| formula | symmetry | case | method | remark | result |
|---|---|---|---|---|---|
| Cu2AlBS4 | I-4, No. 82 | V_Al | HSE06 | - | (0/-) defect level above the top of the valence band 0.77 eV; (0/-) defect level below the bottom of the conduction band 2.23 eV; (-/2-) defect level above the top of the valence band 1.00 eV; (-/2-) defect level below the bottom of the conduction band 2.00 eV; (2-/3-) defect level above the top of the valence band 1.67 eV; (2-/3-) defect level below the bottom of the conduction band 1.33 eV |
| Ba2Sc2(B2O5)(BO3)2 | C2/c | N on O's site, site 4e at 0 0.58 0.25 | HSE06 | - | (+/0) defect level above the top of the valence band 0.75 eV; (+/0) defect level below the bottom of the conduction band 4.57 eV; (0/-) defect level above the top of the valence band 2.08 eV; (0/-) defect level below the bottom of the conduction band 3.23 eV |
| SrSeO3 (strontium selenite) | P2_1/m, No. 11 | Er_Sr | r2SCAN with HSE06 band edges | 4f levels left out | (+/0) defect level above the top of the valence band 3.44 eV; (+/0) defect level below the bottom of the conduction band 1.70 eV |
| ordered Mg0.5Cd0.5Se | P-4m2, No. 115 | Cd_Se | r2SCAN+rVV10 with HSE06 band edges | further charges may be stable | (2+/+) defect level above the top of the valence band 1.63 eV; (2+/+) defect level below the bottom of the conduction band 0.86 eV; (+/0) defect level above the top of the valence band 1.88 eV; (+/0) defect level below the bottom of the conduction band 0.61 eV |